{"formula": "A15 Ta3Au", "sg": "Pm-3n", "xc": "AM05", "density of states within about 0.4 eV of the Fermi level [states/eV per atom]": 1.123}
{"formula": "L12 Fe3Pt", "sg": "Pm-3m", "case": "Ru substituting for Fe, 1 in 24", "xc": "BEEF-vdW", "density of states within about 0.4 eV of the Fermi level [states/eV per atom]": 1.138, "spin polarisation near the Fermi level [%]": -34.62, "net spin moment of the cell [μB]": 63.13, "largest spin moment on one atom [μB]": 2.726}
{"formula": "CaTi₂O₄", "sg": "#63", "case": "point defect P_Ti, with 12.5% phosphorus", "xc": "r2SCAN", "density of states within about 0.4 eV of the Fermi level [states/eV per atom]": 0.352}
{"formula": "Au₅AgZn₄", "sg": "#123", "case": "point defect In_Zn (8-fold site), site fraction 1/16", "xc": "r2SCAN", "density of states within about 0.4 eV of the Fermi level [states/eV per atom]": 0.239}
{"formula": "NbCuAl₂", "sg": "#123", "case": "point defect Co_Cu, site fraction 1/8", "xc": "r2SCAN", "density of states within about 0.4 eV of the Fermi level [states/eV per atom]": 0.315, "spin polarisation near the Fermi level [%]": -16.00, "net spin moment of the cell [μB]": 2.114, "largest spin moment on one atom [μB]": 1.705}
{"formula": "Sn3Ge4", "sg": "P1", "case": "As substituting for Sn (site 2 of 6), 1 in 12", "xc": "HISS", "density of states within about 0.4 eV of the Fermi level [states/eV per atom]": 0.143}
{"formula": "Ti₄CoCu₃", "sg": "#107", "case": "point defect V_Ti⁰ (site 1 of 3), calculated in a cell of 32 atoms", "xc": "HSE06", "density of states within about 0.4 eV of the Fermi level [states/eV per atom]": 0.586}
{"formula": "Hf₅NbN₆", "sg": "#155", "case": "point defect Sn_Hf (site 2 of 2), with 10% tin", "xc": "r2SCAN+SOC", "density of states within about 0.4 eV of the Fermi level [states/eV per atom]": 0.281}
{"formula": "Nb₁₄WMn", "sg": "#123", "xc": "HSE06", "density of states within about 0.4 eV of the Fermi level [states/eV per atom]": 1.014}
{"formula": "BaAu₂Sn", "sg": "#194", "case": "point defect In_Sn, site fraction 1/8", "xc": "r2SCAN+SOC", "density of states within about 0.4 eV of the Fermi level [states/eV per atom]": 0.466}
{"formula": "Ba₅Bi₂P", "sg": "#2", "xc": "HSE06", "density of states within about 0.4 eV of the Fermi level [states/eV per atom]": 0.503}
{"formula": "CrNbCN", "sg": "P4/mmm", "case": "O substituting for N, 1 in 8", "xc": "BEEF-vdW", "density of states within about 0.4 eV of the Fermi level [states/eV per atom]": 0.389, "net spin moment of the cell [μB]": 0.000, "largest spin moment on one atom [μB]": 2.653}
{"formula": "ordered Hf₀.₅Ti₀.₅SeTe", "sg": "#164", "case": "point defect Se_Te⁰, calculated in a cell of 54 atoms", "xc": "r2SCAN", "density of states within about 0.4 eV of the Fermi level [states/eV per atom]": 0.437}
{"formula": "SrMg₂Rh₂", "sg": "#139", "case": "point defect V_Rh⁰, calculated in a cell of 25 atoms", "xc": "r2SCAN+D3(BJ)-ATM", "density of states within about 0.4 eV of the Fermi level [states/eV per atom]": 0.408}
{"formula": "CdHg₂Te₃", "sg": "#22", "case": "point defect Li_Hg, site fraction 1/10", "xc": "r2SCAN", "density of states within about 0.4 eV of the Fermi level [states/eV per atom]": 0.329}
{"formula": "VMoPt₁₂Pd₂", "sg": "#139", "xc": "LDA", "density of states within about 0.4 eV of the Fermi level [states/eV per atom]": 1.087}